DFT results

1. Ga₂(HPO₃)₃·H₂O (P1, triclinic): PBE cell volume per atom 16.1 Å3/atom
2. Y2Ni6Zn11 (R-3m): r2SCAN E_form -0.27 eV atom⁻¹
3. ScCr₂Si₆ (C222, orthorhombic): r2SCAN mass density 4.43 g/cm³, formation energy with respect to competing phases 211 meV atom⁻¹, atomisation energy per atom 4.49 eV atom⁻¹, DOS at the Fermi level 0.30 per eV per atom
4. Cs₂OsI₆ (I4/mmm, tetragonal): r2SCAN magnetic moment 0.00 μ_B/atom
5. RbLiF₂ (C2/c, monoclinic): r2SCAN mass density 3.48 g/cm³, formation energy with respect to competing phases 4 meV atom⁻¹, atomisation energy per atom 4.04 eV atom⁻¹
6. MnP-type FeAs (Pnma): PBE magnetic moment 0.00 μ_B/atom
7. Tc₂N (P6₃/mmc, hexagonal): r2SCAN mass density 10.44 g/cm³, formation energy with respect to competing phases -27 meV atom⁻¹, atomisation energy per atom 5.98 eV atom⁻¹, DOS at the Fermi level 0.46 per eV per atom
8. Fe₇As (C2/m, monoclinic): r2SCAN site magnetic moment (max.) 2.80 Bohr magnetons, saturation magnetization 2.23 T, magnitude of the spin polarisation P at the Fermi energy 17 %, energy advantage of parallel spin alignment over the best alternative arrangement 72 meV per magnetic atom
9. SrBiO₂Cl (Cmmm, orthorhombic): r2SCAN mass density 5.90 g/cm³, formation energy with respect to competing phases 31 meV atom⁻¹, atomisation energy per atom 4.41 eV atom⁻¹
10. BrF₃ (Cmc2₁, orthorhombic): r²SCAN+rVV10 magnetic moment 0.00 μ_B/atom
11. CsLiHg₂Br₆ (P3₂, trigonal): r²SCAN+rVV10 compression modulus 15 GPa
12. La₂YMnO₆ (P2₁/c, monoclinic): r2SCAN mass density 6.16 g/cm³, formation energy with respect to competing phases 35 meV atom⁻¹, atomisation energy per atom 6.58 eV atom⁻¹